Computed values

compound & symmetry & system & functional & remark & result \\
\hline
bare α-Al2O3(0001) & - & surface O atom (bonded to 2 Al, and to Si of the adsorbate; 0.3 Å above the adsorbate-free surface's top heavy atom) beside reacted SiH3(NEt2) (split into C4H12NSi (on Al and O) and H (on Al)), coverage 0.73 per nm² & r2SCAN on r2SCAN+rVV10 geometries & other products may be lower & net Bader charge of the oxygen atom in the ground state -1.68 e; Bader atomic charge q(O) in the core-hole final state, hole charge counted -0.98 e \\
hydroxylated α-cristobalite SiO2(101) (single silanols, 4.9 OH/nm²) & - & surface O atom (bonded to Si, and to Al of the adsorbate; accepting an H bond from O; 0.2 Å below the adsorbate-free surface's top heavy atom) beside the adsorbed product of the step O-AlMe2* + O3 → O-AlMe(CH2-OOOH)* (earlier: AlMe3 monomer binds at O-H and loses Me as CH4), surface coverage 0.61 nm⁻² & r2SCAN on r2SCAN+rVV10 geometries & the product may have lower forms & net Bader charge of the oxygen atom in the ground state -1.63 e; Bader atomic charge q(O) in the core-hole final state, hole charge counted -0.91 e \\
aminated (001) surface of monoclinic HfO2 with 3.8 bridging NH2 and 3.8 bridging OH groups per nm² & - & O atom (in C2H3O2; bonded to C, and to 2 Hf of the surface) of reacted acetic acid (split into C2H3O2 (on Hf) and H (on N)), surface coverage 0.95 nm⁻² & r2SCAN on r2SCAN+rVV10 geometries & the surface is metastable, as it has a lower form; other products may be lower & net Bader charge of the oxygen atom in the ground state -1.29 e; Bader atomic charge q(O) in the core-hole final state, hole charge counted -0.76 e; Bader electrons gained by the adsorbate upon core-hole creation (overestimates the charge transfer) 0.23 \\
InGaZnO4 & P2/m & Hf on In's site next to a vacancy of In, Ga and Zn ordered in rows, charge -2, on the In site with 6 O at 2.15 to 2.21 Å and the In site with 6 O at 2.17 to 2.23 Å & r²SCAN & - & Q_O (Bader, single atom at r = 1.5 Å from the defect centre) -1.27 e; Q_O (Bader, single atom at r = 1.6 Å from the defect centre) -1.30 e; Q_O (Bader, single atom at r = 2.7 Å from the defect centre) -1.32 e; Q_O (Bader, single atom at r = 2.8 Å from the defect centre) -1.33 e; average partial charge from Bader analysis of 2 indium atoms 2.8 Å away from the defect center 1.94 e; Q_O (Bader, single atom at r = 2.9 Å from the defect centre) -1.28 e \\
hydroxylated monoclinic ZrO2(-111), with 4.5 bridging OH per nm² & - & O atom (in C4H10O3P; bonded to P, and to Zr of the surface) of reacted BuPO3H2 (split into C4H10O3P (on Zr) and H (on O)), coverage 0.75 per nm² & r2SCAN on r2SCAN+rVV10 geometries & other products may be lower & net Bader charge of the oxygen atom in the ground state -1.50 e; Bader atomic charge q(O) in the core-hole final state, hole charge counted -0.87 e; Bader electrons gained by the adsorbate upon core-hole creation (overestimates the charge transfer) 0.19 \\
TiN(111), with a full layer of O in the places of the next N, and H on one O in three & - & surface O atom (bonded to 3 Ti, and to Mo of the adsorbate; 0.1 Å above the adsorbate-free surface's top heavy atom) beside reacted Mo(NMe2)4 (turned into C8H27MoN4 (with H3 from the slab, on O)), coverage 1.08 per nm² & r2SCAN on r2SCAN+rVV10 geometries & an idealized termination; other products may be lower & net Bader charge of the oxygen atom in the ground state -1.32 e; Bader atomic charge q(O) in the core-hole final state, hole charge counted -0.86 e \\